Simulation summary

* TaPd (P4/nmm, No. 129), uniaxial strain ε = +0.8% along [100]: HSE06 atomic volume 16.4 Å3/atom
* RbScTe2 (R-3m, No. 166), uniaxial strain ε = -0.5% along [1-100]: PET-OMat-S (machine-learned potential) energy relative to the unstrained structure 0.121 meV per atom, longitudinal stress in uniaxial tension (+) or compression (−) -0.216 GPa
* Sr3PbSe4 (P4/mmm, No. 123): PBEsol conduction-band effective mass 0.17 m0
* Mg2AgGaTe4 (I-42m, No. 121): PET-OMAD-S (machine-learned potential) min. optical phonon freq. at Γ (imag. as negative) 40.90 1/cm
* CrAu8 (I4/mmm, No. 139): MN15-L total magnetic moment per atom 0.51 μ_B/atom
* InGaAlSb3 (Cmc21, No. 36): PET-MAD-S 1.6 (machine-learned potential) atomic volume 31.1 Å3/atom
* ZrOTe (P4/nmm): HSE06 calculated smallest direct gap 1.641 eV
* Pd2AlGaTe8 (P-1): PET-OMat-S (machine-learned potential) shear modulus (VRH average) 20.15 GPa, VRH Young's modulus 53.92 GPa, largest normal-mode wavenumber at the simulation cell's Brillouin-zone center 273.8 1/cm, mixing energy relative to PdAlTe4 and PdGaTe4 in the C2/m structure 0.899 meV per atom, Poisson's ratio νH in the Hill approximation 0.338, longitudinal sound velocity vl (polycrystalline) 3.429 km s⁻¹